First-principles data

formula & symmetry & system & functional & remark & result \\
\hline
HP3-silicon disulfide & - & Pb_Si, with 12.5% lead & DD-r2SCANH & - & calculated max. energy gap near EF 3.174 eV; calculated HOMO-LUMO gap 3.174 eV \\
Fe2ZrSi2 & I4/mmm & (100) surface, 3.8 Å film & r2SCAN & - & D(E) averaged from about 0.2 eV below to about 0.2 eV above EF 0.576 states/eV per atom; spin polarization P close to the Fermi level -6.20 %; largest single-site spin moment (m_max) 2.175 μ_B \\
Hf5VRu4 & P4/mmm & (110) surface, 6.8 Å film & r2SCAN & - & mean nearest-neighbour (NN) spacing 2.736 Å; slab thickness d between the centres of the outermost atoms 4.669 Å; shortest interatomic distance 2.672 Å \\
RhCo3Ag2 & P1 & - & HSE12s & doubtful: the cells may be in different spin or electronic states, so their differences needn't come from the stated change & largest single-site spin moment (m_max) 2.439 μ_B \\